Computed values

We ran RPA@r²SCAN on lithium peroxide [P6_3/mmc, hexagonal] (input structure: wurtzite (B4)) and found that its ΔH_f is -1.05 eV per atom. Experiment gives Li2O2 (hexagonal, P63/mmc) a formation enthalpy of -632.62 kJ/mol (298 K).
When BaAg2MnTe4 [I222, orthorhombic] is calculated with r2SCAN, the ΔH_f is -0.63 eV per atom.
When Ta4WMo3 [C2/m, monoclinic] is calculated with WC (remark: doubtful: it includes the strain energy of another functional's geometry), the ΔH_f is -0.17 eV per atom.
We ran r2SCAN on Pb2Sn2MgS5 [R3m, rhombohedral] and found that its ΔH_f is -0.72 eV per atom.
We ran PET-OMAD-S (machine-learned potential) on InMoN2 [R-3m] and found that its ΔH_f is -0.03 eV per atom.
We ran HSE06 on Mg3S2Te [Immm, orthorhombic] (remark: doubtful: it includes the strain energy of another functional's geometry) and found that its ΔH_f is -1.29 eV per atom.
When AuAlSe2 [R3m, rhombohedral] is calculated with vdW-DF-cx, the ΔH_f is -0.24 eV per atom.
When IrSn2 [Fm-3m] is calculated with rSCAN, the ΔH_f is -0.30 eV per atom.
When MgCd3Se2Te2 [P3m1, trigonal] is calculated with PBEsol, the ΔH_f is -0.56 eV per atom.
We ran LDA on C4H9PO4S [Pc, monoclinic] (remark: doubtful: it includes the strain energy of another functional's geometry) and found that its ΔH_f is -0.63 eV per atom.
We ran SG4 on Ca3SnF2 [Cmcm, orthorhombic] (remark: doubtful: it includes the strain energy of another functional's geometry) and found that its ΔH_f is -2.24 eV per atom.
When Co2AgCu3 [P4/mmm, tetragonal] is calculated with AM05 (remark: doubtful: it includes the strain energy of another functional's geometry), the ΔH_f is 0.22 eV per atom.
When Sc3CuAu [P2/m, monoclinic] is calculated with PET-OMat-S (machine-learned potential), the ΔH_f is -0.34 eV per atom.
We ran r2SCAN on magnesium zirconate [R-3, rhombohedral] and found that its ΔH_f is -3.37 eV per atom.
When Ti2ScN [R3m, rhombohedral] is calculated with MACE-MPA-0 (machine-learned potential), the ΔH_f is -0.94 eV per atom.
We ran r2SCAN on Ni2CdZn2Se5 [I-4m2, tetragonal] and found that its ΔH_f is -0.52 eV per atom.
We ran optB86b-vdW on Ca2CrO3Br [P4/nmm, tetragonal] (remark: not the ground state; doubtful: it includes the strain energy of another functional's geometry) and found that its ΔH_f is -2.66 eV per atom.
We ran RPA@PBEsol on FePdAl2 [P4/mmm] (remark: doubtful: it includes the strain energy of another functional's geometry) and found that its ΔH_f is -0.62 eV per atom.
When 1T-silicon ditelluride is calculated with PET-OMat-S (machine-learned potential) (remark: doubtful: it includes the strain energy of another functional's geometry), the ΔH_f is 0.05 eV per atom.
When NbRh2Co [Ama2, orthorhombic] is calculated with AM05 (remark: doubtful: it includes the strain energy of another functional's geometry), the ΔH_f is -0.37 eV per atom.
We ran LDA on Y2Ru3Au [R-3m, rhombohedral] (remark: doubtful: it includes the strain energy of another functional's geometry) and found that its ΔH_f is -0.34 eV per atom.
We ran RPA@PBEsol on FeAl [Pm-3m] (remark: doubtful: it includes the strain energy of another functional's geometry) and found that its ΔH_f is -0.25 eV per atom. Experiment gives it a formation enthalpy of -50 kJ/mol, or -0.26 eV/atom (B2).
When CaRuCuSi2 [F222, orthorhombic] (F222 configuration) is calculated with r2SCAN, the ΔH_f is -0.58 eV per atom.
When BaHSI [P6_3mc, hexagonal] is calculated with LAK, the ΔH_f is -1.59 eV per atom.
We ran PBEsol on YRhP [I4_1md, tetragonal] and found that its ΔH_f is -1.32 eV per atom.
When lead titanate [Amm2, orthorhombic] is calculated with MS2, the ΔH_f is -2.46 eV per atom. Experimentally, PbTiO3 (tetragonal, P4mm) has a formation enthalpy of -1145.2 kJ/mol, or -2.3738 eV/atom (298 K).
When Hf2TiVO8 [Pmmn, orthorhombic] is calculated with r2SCAN, the ΔH_f is -3.40 eV per atom.
When HfSnPtS6 [P3m1, trigonal] is calculated with vdW-DF3-opt2, the ΔH_f is -0.92 eV per atom.
We ran LDA on Np3Tl [Pm-3m, cubic] (remark: doubtful) and found that its ΔH_f is 0.98 eV per atom.
When FePt2Ni [P2/m, monoclinic] is calculated with LDA, the ΔH_f is -0.08 eV per atom.
We ran MACE-MPA-0 (machine-learned potential) on Ti4Ir2Si3Ge [Amm2, orthorhombic] and found that its ΔH_f is -0.83 eV per atom.
We ran LDA on LuV4Cu3O12 [Im-3, cubic] (remark: doubtful: it includes the strain energy of another functional's geometry) and found that its ΔH_f is -2.40 eV per atom.